Mg<sub>3</sub>SnBr<sub>8</sub> [R-3m, no. 166]
functional: r2SCAN+rVV10
field gradient Vzz (Mg): 0.36 ×10²¹ V/m²
field gradient's asymmetry (Mg): 0.99
quadrupole coupling size (Mg): 1.74 MHz
highest NQR line (Mg): 0.461 MHz
field gradient Vzz (Sn): 2.36 ×10²¹ V/m²
field gradient's asymmetry (Sn): 0.00

NbV<sub>2</sub>W [P4/mmm, no. 123]
functional: r²SCAN
field gradient Vzz (Nb): -3.37 ×10²¹ V/m²
field gradient's asymmetry (Nb): 0.00
quadrupole coupling size (Nb): 26.1 MHz
highest NQR line (Nb): 4.35 MHz
field gradient Vzz (V): 0.58 ×10²¹ V/m²
field gradient's asymmetry (V): 0.00

TlCaCuCl4 [P21/m]
functional: r2SCAN+rVV10
field gradient Vzz (Cu): 2.73 ×10²¹ V/m²
field gradient's asymmetry (Cu): 0.42
quadrupole coupling size (Cu): 14.5 MHz
highest NQR line (Cu): 7.49 MHz

C<sub>30</sub>H<sub>22</sub>Co<sub>2</sub>N<sub>4</sub>O<sub>10</sub> [P-1, no. 2]
functional: r2SCAN+rVV10
field gradient Vzz (Co): -16.1 ×10²¹ V/m²
field gradient's asymmetry (Co): 0.23
quadrupole coupling size (Co): 163 MHz
highest NQR line (Co): 34.8 MHz

DyPtSi [Pnma, no. 62]
functional: r²SCAN
field gradient Vzz (Si): 2.48 ×10²¹ V/m²
field gradient's asymmetry (Si): 0.12

KGd<sub>2</sub>NbO<sub>6</sub> [C2/m, no. 12]
functional: r²SCAN
field gradient Vzz (K): 2.52 ×10²¹ V/m²
field gradient's asymmetry (K): 0.54
quadrupole coupling size (K): 3.68 MHz
highest NQR line (K): 1.93 MHz
field gradient Vzz (Nb): 8.82 ×10²¹ V/m²
field gradient's asymmetry (Nb): 0.02

VCr<sub>6</sub>Mn<sub>2</sub> [C2/m, no. 12]
functional: r²SCAN
field gradient Vzz (V): 2.24 ×10²¹ V/m²
field gradient's asymmetry (V): 0.10
quadrupole coupling size (V): 2.82 MHz
highest NQR line (V): 0.604 MHz
field gradient Vzz (Mn): -1.01 ×10²¹ V/m²
field gradient's asymmetry (Mn): 0.44

La2Ce3YN6 [C2/m]
functional: r²SCAN
field gradient Vzz (La): -1.66 ×10²¹ V/m²
field gradient's asymmetry (La): 0.20
quadrupole coupling size (La): 8.29 MHz
highest NQR line (La): 1.77 MHz
field gradient Vzz (Y): -2.39 ×10²¹ V/m²
field gradient's asymmetry (Y): 0.26

LaAu<sub>3</sub>Al<sub>2</sub> [Cmcm, no. 63]
functional: r²SCAN
field gradient Vzz (La): 3.77 ×10²¹ V/m²
field gradient's asymmetry (La): 0.89
quadrupole coupling size (La): 18.8 MHz
highest NQR line (La): 3.69 MHz
field gradient Vzz (Al): 1.55 ×10²¹ V/m²
field gradient's asymmetry (Al): 0.62

SmPN3 [C2/c]
functional: r²SCAN
field gradient Vzz (P): -4.08 ×10²¹ V/m²
field gradient's asymmetry (P): 0.34

C14H10O6U [C2/m]
functional: r2SCAN+rVV10
field gradient Vzz (U): 103 ×10²¹ V/m²
field gradient's asymmetry (U): 0.33

MgGaAl<sub>4</sub> [Cmmm, no. 65]
functional: r²SCAN
field gradient Vzz (Mg): -0.35 ×10²¹ V/m²
field gradient's asymmetry (Mg): 0.23
quadrupole coupling size (Mg): 1.66 MHz
highest NQR line (Mg): 0.493 MHz
field gradient Vzz (Ga): 2.59 ×10²¹ V/m²
field gradient's asymmetry (Ga): 0.16